SrPdSn3 [I4mm, no. 107], neutral Sn(Pd), simulation box of 25 atoms by GGA-PBEsol => D(E) averaged from about 0.4 eV below to about 0.4 eV above E_F 0.356 states/eV per atom
MnRh2Pd6 [C2/m] by mBEEF (remark: not the ground state) => D(E) averaged from about 0.4 eV below to about 0.4 eV above E_F 1.217 states/eV per atom, electron spin polarization in an energy window around E_F 10.53 %, largest local magnetic moment (spin contribution) 4.142 μ_B